According to r2SCAN, trigonal F6LiP (P312) has a theoretical density of 3.08 g/cm³, a formation energy with respect to competing phases of 18 meV per atom and an energy of cohesion of 4.22 eV atom⁻¹. Experimentally, F6LiP (R-3) has a density of 2.84 g/cm³.
At the r²SCAN+rVV10 level, tetragonal LiMnRbTe2 (I-4m2) shows a theoretical density of 4.44 g/cm³, a formation energy with respect to competing phases of -24 meV per atom and an energy of cohesion of 3.24 eV atom⁻¹.
At the r²SCAN+rVV10 level, V9O8F2 (R-3m) shows a theoretical density of 5.46 g/cm³ and an energy of cohesion of 6.01 eV atom⁻¹.
According to r2SCAN, orthorhombic FeH5LiTh (Imm2) has a theoretical density of 6.41 g/cm³, a formation energy with respect to competing phases of 50 meV per atom and an energy of cohesion of 3.39 eV atom⁻¹.
According to r2SCAN, tetragonal Mg2S4Si (I-4) has a theoretical density of 2.18 g/cm³, a formation energy with respect to competing phases of 94 meV per atom and an energy of cohesion of 4.08 eV atom⁻¹.
At the PBE level, Sc2Ir (Fddd) shows a theoretical density of 7.70 g/cm³, a formation energy with respect to competing phases of 29 meV per atom, an energy of cohesion of 5.94 eV atom⁻¹ and a Fermi-level density of states of 1.09 per eV per atom.
At the r2SCAN level, Mg4Ag5Cd (P4/mmm) shows a theoretical density of 6.86 g/cm³, a formation energy with respect to competing phases of 3 meV per atom, an energy of cohesion of 2.41 eV atom⁻¹ and a Fermi-level density of states of 0.27 per eV per atom.
According to r²SCAN+U, orthorhombic BaO6PbV2 (Pmm2) has a theoretical density of 6.75 g/cm³.